Calculated properties

Formula  Symmetry  Functional  Resistivity at 300 K [μΩ cm]
LaSn2  Cmmm  PBEsol+SOC  37.0